Calculated properties

- In on Si's site near the interface of pseudomorphic Si0.75Ge0.25 on Si(001), 2.1 Å into the Si0.75Ge0.25 from interface 1, at a site bonded to 4 Si, Fermi level at the VBM of Si0.75Ge0.25, against tetragonal In and Si: HISS (remark: one site in one model; a hybrid's energy for a metal is a doubtful reference; not checked against measurements) formation energy for a defect charge of -1 1.77 eV
- baddeleyite (zirconium(IV) oxide), (V_O + Nb_Zr) complex, charge +2, spin 1/2, on the O site with 3 Zr at a mean 2.09 Å, about C1 symmetry, nucleus: Zr with 7 O at 2.05 to 2.28 Å, 3.4 Å from the atom with the most spin: HSE06 (remark: hardly checked against measurements for such a metal; the isotropic part is numerically unsure by about 3 MHz; the isotropic part lacks core polarization) ⁹¹Zr isotropic hyperfine coupling constant -13.0 MHz
- yttrium aluminum garnet (Y3Al5O12), point defect Ag_Y: r2SCAN with HSE06 band edges (remark: the carriers may be the host's own; a charge may not be stable) most positive stable charge state 2 e
- Rh (elemental rhodium) (space group Fm-3m), random distribution of Ru on the Rh sublattice, 5.8 per 100 lattice sites: LDA on PBEsol geometries N(EF) 1.2 states/(eV atom)
- wurtzite Zn0.67Mg0.33O with 16.7% Ca on the cation sublattice, stress-free, one quasi-random Zn24Mg16Ca8O48 cell, uniform polarization reversal through the layered hexagonal structure: r2SCAN (remark: not checked against measurements; probably an upper bound) energy barrier to polarisation reversal, ΔEb 31.6 meV per formula unit
- electron-induced fragmentation of a free MgH(NiPr2) molecule into MgH + NiPr2⁺ + 2e⁻ with the ion in a rearranged structure: ωB97M-V//ωB97X-D3(BJ) (remark: not checked against measurements) thermochemical onset at 0 K 7.74 eV
- hydroxylated α-Al2O3(0001), with 15.3 bridging OH per nm², reaction O-H* + Ni(iPr-amd)2 → O-Ni(iPr-amd)* + HiPr-amd (first ligand exchange; iPr-amd = N,N'-diisopropylacetamidinato), 1.37 nm² cell: rev-vdW-DF2//r2SCAN+rVV10 (remark: r2SCAN+rVV10 missed its lab check on barriers; a higher saddle may lie on the way; a spin crossing wasn't calculated; the path ends above the lowest product, and the step's own rise may be far lower) maximum uphill energy along the full pathway through desorption, from any state to any later one 1.89 eV
- the reactant complex of the gas-phase protolysis WOCl4 + CH3C(O)OH → WO(CH3C(O)O)Cl3 + HCl, singlet: ωB97X-D3(BJ) entropy change from the isolated reactants at 298 K and 1 bar -159.8 J/(mol K), Hirshfeld partial charge summed over the first reactant's atoms -0.17 e
- cubic diamond (carbon), (S_C + Be_C) complex, charge -1, spin 1/2, about Cs symmetry, nucleus: C with 3 C at 1.51 Å and 1 Be at 1.61 Å, 2.54 Å from the atom with the most spin: HSE06 ¹³C isotropic hyperfine parameter a_iso 25.5 MHz, ¹³C anisotropic hyperfine parameter b (A∥ = a + 2b) 1.74 MHz, local spin population from Voronoi analysis 0.026 electrons, s-orbital spin population in the atom's PAW sphere 0.003 electrons, site-projected net spin of p character (PAW sphere) 0.008 electrons
- H2* on CH2CHCHCH2-precovered Mo(110), 1.8 CH2CHCHCH2 nm⁻², 1.12 nm² cell: RPBE//rev-vdW-DF2 (remark: the same calculation in rev-vdW-DF2 missed its lab check on clean surfaces; the layer has a lower arrangement that the search missed) binding energy to the surface (negative if bound) -0.22 eV
- bare InAs(110), surface As atom (bonded to H and 3 In; 0.4 Å below the adsorbate-free surface's top heavy atom) beside the adsorbed product of the step MeOH → OMe* + H* (MeOH dissociates at a bond to H), coverage 0.64 per nm²: HSE06 ΔSCF on r2SCAN+rVV10 geometries (remark: its lab check passed, but had no case like this; the product may have lower forms) As 3d5/2 CLS relative to the substrate component 0.62 eV
- gas-phase dissociative ionization e⁻ + HNsBu2 → CH3CH2CHNHCH(CH3)CH2CH3 + CH3⁺ + 2 e⁻, parent molecule: di-sec-butylamine: CCSD(T)//ωB97X-D3(BJ) thermochemical onset at 0 K 13.25 eV
- thermal ALD of NiAl on Al-terminated NiAl(100) from NiCp(NO), then Al(CH3)2Cl, then H2, doses: 10 Pa for 2 s then 100 Pa for 10 s then 100 Pa for 10 s, with 5 s purges: a mean-field microkinetic model on RPBE//rev-vdW-DF2 (worse than guessing on published processes) (remark: this model missed its lab check; growth from the precursor alone may be false; the precursor already loosens a ligand as it lands; the model has no sink for the precursor's carbon, so any that stays limits growth; saturation is unsure, as dense layers rebuild the surface; no growth of NiAl, with solid C favoured; that may be false, as this functional puts deposition too far uphill) net Al GPC at 200 °C 0.00 atoms/nm², net Ni GPC at 200 °C 0.00 atoms/nm²
- zinc-blende boron monoarsenide, (V_B + C_As) complex, in its lowest form at each charge: HSE06 (remark: the spin is unsure; not checked against measurements) trace of the relaxation volume tensor for q = -1, EF at the VBM -12.2 Å3, relaxation volume in charge state -1 with the Fermi level at the conduction band minimum -11.1 Å3, dE_f/dε_∥ ((001) biaxial strain, tension positive, charge state -1, EF = E_VBM) 169 meV/%, strain sensitivity of the defect formation energy under [110] uniaxial tensile stress, signed minimum over orientations (q = -1, Fermi level at VBM) 27 meV/%, upper limit over orientations of the formation energy vs. tensile strain slope, uniaxial stress along [110], charge -1, Fermi energy at the valence band edge 138 meV/%
- outward diffusion of P at the Si/Ti-terminated Ti5Si3(0001) surface, 2.1 P atoms/nm², from its most stable site 2.15 to 4.3 Å deep to that up to 2.15 Å deep: r2SCAN+rVV10 + harmonic transition-state theory on rescaled rev-vdW-DF2 geometries and vibrations (remark: not checked against measurements; the slab may have a lower magnetic state) lg(k/s⁻¹) at 200 °C -25.5, lg(k/s⁻¹) at 300 °C -18.7, lg(k/s⁻¹) at 400 °C -14.0
- cubic gallium monophosphide, (H_i + Te_P) complex, charge 0, C3v symmetry, atom: the defect's H, with 1 Ga as neighbours: r2SCAN (remark: the cell may be too small) maximum eigenvalue of the atom's 3×3 on-site Hessian block (all other atoms frozen) 10.4 eV/Å², intermediate principal value of the onsite force-constant tensor Φii (all other atoms clamped) 2.40 eV/Å², smallest eigenvalue of the on-site force-constant matrix with all other atoms held fixed 2.40 eV/Å², decrease in harmonic zero-point energy on replacing hydrogen with deuterium 59 meV